First-principles data

Task: estimate the r2SCAN result for oxygen vacancy (V_O) in amorphous indium gallium zinc oxide with In:Ga:Zn = 1:4:1 (mean over O sites bonded to 2 Ga + 2 Zn) (remark: a learned potential made the glass; not checked against measurements).
Answer: energy referenced to the average over O sites, charge +2 -0.14 eV

Q: What does r2SCAN give for low-density amorphous InGaZnO₄ (4.75 g/cm³) with an O vacancy (mean over O sites bonded to 2 In + 2 Zn) (remark: a learned potential made the glass; not checked against measurements)?
A: The energy referenced to the average over O sites, charge +2 is -0.39 eV.

Q: What does r2SCAN give for interstitial H in amorphous In-Ga-Zn oxide (In:Ga:Zn = 3:2:1) (mean over O sites bonded to 1 In + 2 Ga + 1 Zn) (remark: a learned potential made the glass; not checked against measurements)?
A: The energy referenced to the average over O sites, charge +1 is 0.12 eV.

Q: What does r2SCAN give for interstitial H in amorphous In-Ga-Zn oxide (In:Ga:Zn = 4:2:3) (mean over O sites bonded to 2 In + 2 Zn) (remark: a learned potential made the glass; not checked against measurements)?
A: The energy referenced to the average over O sites, charge +1 is 0.01 eV.

Task: estimate the r2SCAN result for an O vacancy in amorphous In-Ga-Zn oxide (In:Ga:Zn = 3:1:1) (mean over O sites bonded to 1 In + 2 Ga + 1 Zn) (remark: a learned potential made the glass; not checked against measurements).
Answer: energy referenced to the average over O sites, charge +2 -0.15 eV

Q: What does r2SCAN give for oxygen vacancy (V_O) in amorphous indium gallium zinc oxide with In:Ga:Zn = 1:3:2 (mean over O sites bonded to 1 In + 2 Ga) (remark: a learned potential made the glass; not checked against measurements)?
A: The energy referenced to the average over O sites, charge +2 is 0.12 eV.

Task: estimate the r2SCAN result for H interstitial in amorphous In-Ga-O (In:Ga = 1:1) (mean over O sites bonded to 3 In + 1 Ga) (remark: a learned potential made the glass; not checked against measurements).
Answer: energy referenced to the average over O sites, charge +1 0.20 eV

Q: What does r2SCAN give for oxygen vacancy (V_O) in amorphous indium gallium zinc oxide with In:Ga:Zn = 2:1:1 (mean over O sites bonded to 1 Ga + 2 Zn) (remark: a learned potential made the glass; not checked against measurements)?
A: The energy referenced to the average over O sites, charge +2 is 0.13 eV.